Calculated properties

r²SCAN run on chalcopyrite CuAlS2 [I-42d] finished: formation energy = -1.0 eV per atom
r²SCAN run on Si: silicon with 1 H added and 2 Si removed, in charge state −1, structure 99f872 finished: energy from the start = -1.57 eV
VASP (PBEsol with hybrid band edges) run on GaSb grown at 400 °C (anion share 0.65) with Cd at a doping level of 10^19 cm⁻³ (remark: in holes, at the solubility limit) finished: log10 of the doping limit per cm³ = 19.27
r²SCAN+rVV10 run on Sn2InTe4 [No. 166] finished: volume = 32 Å³ per atom
r²SCAN run on PbCe2N2 [I4/mmm], (105) surface finished: surface energy = 0.8 J/m²
r²SCAN run on Ga3CuLu [No. 63] finished: magnetic moment = 0.0 μB per atom
PBE run on BaAc3 [Pm-3m], (110) surface finished: surface energy = 0.6 J/m²
r²SCAN run on Sn2Ni3Mn2 [No. 115] finished: magnetic moment = 1.2 μB per atom
r²SCAN run on Al8Cu4U [No. 139] finished: volume = 15 Å³ per atom
Our DFT code (PBEsol) run on SiO2: α-quartz with 1 F and 2 H added, in charge state −1, structure ededdf finished: energy from the start = -1.13 eV
r²SCAN+rVV10 run on NaCsTe [No. 129] finished: density = 3.97 g/cm³, energy above competing phases = -51 meV/atom, cohesive energy = 2.71 eV/atom
r²SCAN+rVV10 run on PbGeS3 [P21/c] finished: volume = 25 Å³ per atom